Computed values

Ca2Pd3Ga4 (Cmce, No. 64) was studied in r2SCAN meta-GGA, where its mean atoms-in-molecules (AIM) basin volume for Ca equals 13.6 Å^3, its mean atoms-in-molecules (AIM) basin volume for Pd equals 21.8 Å^3 and its mean atoms-in-molecules (AIM) basin volume for Ga equals 18.1 Å^3.
Within r2SCAN meta-GGA, Na3CrNp2S6 (C2/m, No. 12) is found to have a mean atoms-in-molecules (AIM) basin volume for Na of 9.4 Å^3, a mean atoms-in-molecules (AIM) basin volume for Cr of 10.9 Å^3, a mean atoms-in-molecules (AIM) basin volume for Np of 20.5 Å^3 and a mean atoms-in-molecules (AIM) basin volume for S of 31.0 Å^3.
Within r2SCAN+U+rVV10, FeClF6 (P21, No. 4) is found to have a mean atoms-in-molecules (AIM) basin volume for Fe of 7.2 Å^3, a mean atoms-in-molecules (AIM) basin volume for Cl of 15.5 Å^3 and a mean atoms-in-molecules (AIM) basin volume for F of 14.1 Å^3.
ZrTi2Ni3PdAs4 (Pm) was studied in r2SCAN meta-GGA, where its mean atoms-in-molecules (AIM) basin volume for Zr equals 13.3 Å^3, its mean atoms-in-molecules (AIM) basin volume for Ti equals 10.4 Å^3, its mean atoms-in-molecules (AIM) basin volume for Ni equals 12.8 Å^3, its mean atoms-in-molecules (AIM) basin volume for Pd equals 18.4 Å^3 and its mean atoms-in-molecules (AIM) basin volume for As equals 20.4 Å^3.
Ca2Ir2Si2B (C2/m, No. 12) was studied in r2SCAN meta-GGA, where its mean atoms-in-molecules (AIM) basin volume for Ca equals 13.2 Å^3, its mean atoms-in-molecules (AIM) basin volume for Ir equals 26.1 Å^3, its mean atoms-in-molecules (AIM) basin volume for Si equals 17.2 Å^3 and its mean atoms-in-molecules (AIM) basin volume for B equals 10.9 Å^3.
YMnIr (Imma) was studied in r2SCAN meta-GGA, where its mean atoms-in-molecules (AIM) basin volume for Y equals 14.7 Å^3, its mean atoms-in-molecules (AIM) basin volume for Mn equals 14.6 Å^3 and its mean atoms-in-molecules (AIM) basin volume for Ir equals 24.6 Å^3.
Within r2SCAN meta-GGA, NaNbS2 (P63/mmc, No. 194) is found to have a mean atoms-in-molecules (AIM) basin volume for Na of 8.7 Å^3, a mean atoms-in-molecules (AIM) basin volume for Nb of 13.8 Å^3 and a mean atoms-in-molecules (AIM) basin volume for S of 24.5 Å^3.
Within r2SCAN+rVV10, NaPb2BiCl8 (P2/m, No. 10) is found to have a mean atoms-in-molecules (AIM) basin volume for Na of 9.6 Å^3, a mean atoms-in-molecules (AIM) basin volume for Pb of 24.3 Å^3, a mean atoms-in-molecules (AIM) basin volume for Bi of 20.4 Å^3 and a mean atoms-in-molecules (AIM) basin volume for Cl of 34.3 Å^3.
Within r2SCAN meta-GGA, Mg14InGa (P4/mmm) is found to have a mean atoms-in-molecules (AIM) basin volume for Mg of 17.4 Å^3, a mean atoms-in-molecules (AIM) basin volume for In of 57.4 Å^3 and a mean atoms-in-molecules (AIM) basin volume for Ga of 50.6 Å^3.
Within r2SCAN meta-GGA, AlCm3TiS7 (P63, No. 173) is found to have a mean atoms-in-molecules (AIM) basin volume for Al of 5.0 Å^3, a Bader basin volume averaged over Cm sites of 19.4 Å^3, a mean atoms-in-molecules (AIM) basin volume for Ti of 10.3 Å^3 and a mean atoms-in-molecules (AIM) basin volume for S of 26.5 Å^3.
Within r2SCAN meta-GGA, In2GaSn3 (Cmmm, No. 65) is found to have a mean atoms-in-molecules (AIM) basin volume for In of 25.3 Å^3, a mean atoms-in-molecules (AIM) basin volume for Ga of 20.3 Å^3 and a mean atoms-in-molecules (AIM) basin volume for Sn of 27.6 Å^3.
Sr2FeAs2O6 (C2/m, No. 12) was studied in r2SCAN+U, where its mean atoms-in-molecules (AIM) basin volume for Sr equals 16.4 Å^3, its mean atoms-in-molecules (AIM) basin volume for Fe equals 10.7 Å^3, its mean atoms-in-molecules (AIM) basin volume for As equals 14.1 Å^3 and its mean atoms-in-molecules (AIM) basin volume for O equals 14.2 Å^3.
AgAl (P-6m2, No. 187) was studied in r2SCAN meta-GGA, where its mean atoms-in-molecules (AIM) basin volume for Ag equals 19.5 Å^3 and its mean atoms-in-molecules (AIM) basin volume for Al equals 13.3 Å^3.
Gd3Ni2Rh2Si4 (Immm) was studied in r2SCAN meta-GGA, where its mean atoms-in-molecules (AIM) basin volume for Gd equals 17.0 Å^3, its mean atoms-in-molecules (AIM) basin volume for Ni equals 17.9 Å^3, its mean atoms-in-molecules (AIM) basin volume for Rh equals 18.7 Å^3 and its mean atoms-in-molecules (AIM) basin volume for Si equals 17.0 Å^3.
Y2Pt4Ge3Sb (P-4m2) was studied in r2SCAN meta-GGA, where its mean atoms-in-molecules (AIM) basin volume for Y equals 15.8 Å^3, its mean atoms-in-molecules (AIM) basin volume for Pt equals 23.2 Å^3, its mean atoms-in-molecules (AIM) basin volume for Ge equals 15.8 Å^3 and its mean atoms-in-molecules (AIM) basin volume for Sb equals 20.7 Å^3.
Y3NiIn2Ga3 (P-62m, No. 189) was studied in r2SCAN meta-GGA, where its mean atoms-in-molecules (AIM) basin volume for Y equals 16.7 Å^3, its mean atoms-in-molecules (AIM) basin volume for Ni equals 17.9 Å^3, its mean atoms-in-molecules (AIM) basin volume for In equals 29.6 Å^3 and its mean atoms-in-molecules (AIM) basin volume for Ga equals 21.1 Å^3.
KHgBC3N3Cl (P21/c, No. 14) was studied in r2SCAN meta-GGA, where its mean atoms-in-molecules (AIM) basin volume for K equals 21.3 Å^3, its mean atoms-in-molecules (AIM) basin volume for Hg equals 30.1 Å^3, its mean atoms-in-molecules (AIM) basin volume for B equals 3.3 Å^3, its mean atoms-in-molecules (AIM) basin volume for C equals 12.0 Å^3, its mean atoms-in-molecules (AIM) basin volume for N equals 22.3 Å^3 and its mean atoms-in-molecules (AIM) basin volume for Cl equals 34.5 Å^3.
Within r2SCAN meta-GGA, Sc2Ag4In (R-3m, No. 166) is found to have a mean atoms-in-molecules (AIM) basin volume for Sc of 11.9 Å^3, a mean atoms-in-molecules (AIM) basin volume for Ag of 21.1 Å^3 and a mean atoms-in-molecules (AIM) basin volume for In of 26.5 Å^3.
Within r2SCAN meta-GGA, CaTa6C3S6 (C2/m, No. 12) is found to have a mean atoms-in-molecules (AIM) basin volume for Ca of 14.0 Å^3, a mean atoms-in-molecules (AIM) basin volume for Ta of 11.6 Å^3, a mean atoms-in-molecules (AIM) basin volume for C of 11.9 Å^3 and a mean atoms-in-molecules (AIM) basin volume for S of 25.7 Å^3.
Within r2SCAN meta-GGA, orthorhombic BaSi2 is found to have a mean atoms-in-molecules (AIM) basin volume for Ba of 28.9 Å^3 and a mean atoms-in-molecules (AIM) basin volume for Si of 29.8 Å^3.
C24H12Br2O6 (P-1) was studied in r2SCAN+rVV10, where its mean atoms-in-molecules (AIM) basin volume for C equals 10.5 Å^3, its mean atoms-in-molecules (AIM) basin volume for H equals 6.0 Å^3, its mean atoms-in-molecules (AIM) basin volume for O equals 14.1 Å^3 and its mean atoms-in-molecules (AIM) basin volume for Br equals 35.3 Å^3.
V6W3Ru (P21/m, No. 11) was studied in r2SCAN meta-GGA, where its mean atoms-in-molecules (AIM) basin volume for V equals 10.6 Å^3, its mean atoms-in-molecules (AIM) basin volume for W equals 19.0 Å^3 and its mean atoms-in-molecules (AIM) basin volume for Ru equals 19.0 Å^3.
NbPdSe5 (Cmcm, No. 63) was studied in r2SCAN+rVV10, where its mean atoms-in-molecules (AIM) basin volume for Pd equals 15.6 Å^3, its mean atoms-in-molecules (AIM) basin volume for Nb equals 12.5 Å^3 and its mean atoms-in-molecules (AIM) basin volume for Se equals 25.9 Å^3.
Y3Pd2Ga7 (Cmmm, No. 65) was studied in r2SCAN meta-GGA, where its mean atoms-in-molecules (AIM) basin volume for Y equals 16.1 Å^3, its mean atoms-in-molecules (AIM) basin volume for Pd equals 22.8 Å^3 and its mean atoms-in-molecules (AIM) basin volume for Ga equals 19.7 Å^3.
Within r2SCAN meta-GGA, La4GaGe2 (I-42d, No. 122) is found to have a mean atoms-in-molecules (AIM) basin volume for La of 25.5 Å^3, a mean atoms-in-molecules (AIM) basin volume for Ga of 34.7 Å^3 and a mean atoms-in-molecules (AIM) basin volume for Ge of 35.2 Å^3.
Within r2SCAN meta-GGA, Zr5Ge3N (P63/mcm, No. 193) is found to have a mean atoms-in-molecules (AIM) basin volume for Zr of 14.6 Å^3, a mean atoms-in-molecules (AIM) basin volume for Ge of 23.8 Å^3 and a mean atoms-in-molecules (AIM) basin volume for N of 12.3 Å^3.
MgIn2Bi (P4/mmm) was studied in r2SCAN+rVV10, where its mean atoms-in-molecules (AIM) basin volume for Mg equals 9.1 Å^3, its mean atoms-in-molecules (AIM) basin volume for In equals 27.8 Å^3 and its mean atoms-in-molecules (AIM) basin volume for Bi equals 40.1 Å^3.
RbBi2CuBr8 (P-1) was studied in r2SCAN+rVV10, where its mean atoms-in-molecules (AIM) basin volume for Rb equals 28.4 Å^3, its mean atoms-in-molecules (AIM) basin volume for Bi equals 22.9 Å^3, its mean atoms-in-molecules (AIM) basin volume for Cu equals 20.6 Å^3 and its mean atoms-in-molecules (AIM) basin volume for Br equals 38.9 Å^3.
Within r2SCAN meta-GGA, Ba3Mg7Zn2 (R-3m) is found to have a mean atoms-in-molecules (AIM) basin volume for Ba of 33.4 Å^3, a mean atoms-in-molecules (AIM) basin volume for Mg of 23.4 Å^3 and a mean atoms-in-molecules (AIM) basin volume for Zn of 45.7 Å^3.
La2Ni3AgSn4 (P-4m2) was studied in r2SCAN meta-GGA, where its mean atoms-in-molecules (AIM) basin volume for La equals 22.9 Å^3, its mean atoms-in-molecules (AIM) basin volume for Ni equals 17.2 Å^3, its mean atoms-in-molecules (AIM) basin volume for Ag equals 20.9 Å^3 and its mean atoms-in-molecules (AIM) basin volume for Sn equals 23.5 Å^3.
Within r2SCAN meta-GGA, SrCa3Ga2 (Pmc21) is found to have a mean atoms-in-molecules (AIM) basin volume for Sr of 23.6 Å^3, a mean atoms-in-molecules (AIM) basin volume for Ca of 17.8 Å^3 and a mean atoms-in-molecules (AIM) basin volume for Ga of 54.2 Å^3.
Ba3Hf2VO9 (C2/m, No. 12) was studied in r2SCAN+U, where its mean atoms-in-molecules (AIM) basin volume for Ba equals 21.3 Å^3, its mean atoms-in-molecules (AIM) basin volume for Hf equals 9.8 Å^3, its mean atoms-in-molecules (AIM) basin volume for V equals 7.0 Å^3 and its mean atoms-in-molecules (AIM) basin volume for O equals 12.9 Å^3.